Crystal	Symmetry	Case	Theory	Remark	Result	observed
cubic AlSb	-	-	PBEsol+SOC	-	computed minimum direct band gap 1.276 eV	smallest direct gap 2.22 eV (zincblende, 298 K, electroreflectance)
tetragonal AgBiS2	I4_1/amd, #141	-	PBEsol	-	D_calc 7.377 g/cc; mean nearest-neighbour distance 2.767 angstrom; a-axis length 5.542 angstrom; c-axis lattice parameter 11.17 angstrom; shortest interatomic distance involving Bi 2.771 angstrom	AgBiS2 (matildite, P-3m1): density 6.9 g/cm³ (specific gravity of mineral)
rhombohedral SrSc2NbO6	R32, #155	at 3 GPa	r2SCAN+SOC	-	N(E_F) 0.561 states/eV per atom	-
rhombohedral NaBiTi2O6	R3, #146	-	PBEsol	-	formation energy from the elements -2.53 eV atom⁻¹	-
hexagonal TaW4C5	P-6m2, #187	+4.5% biaxial strain in the (0001) plane	PBE	-	N(E) within ~0.2 eV of E_F 0.288 states/eV per atom	-
Ga2TeSe	P3m1	-	r2SCAN+rVV10	doubtful: it includes the strain energy of another functional's geometry	ΔE relative to the P-6m2 ordered structure (30% unlike pairs) 0.121 meV atom⁻¹	-
GeSi2	C2/m	-3% uniaxial strain along [100]	Tersoff (force field)	-	strain-induced change in total energy 8.259 meV atom⁻¹; applied uniaxial stress (σ > 0 for tension) -4.142 GPa	-
monoclinic ordered Sn0.25Si0.75O2	C2, #5	-	PBE	-	electron effective mass m* 0.83 m_e	-